RuRh$_3$Ga$_4$ (P4/mmm); DFT-PBEsol; bulk elastic modulus: 215 GPa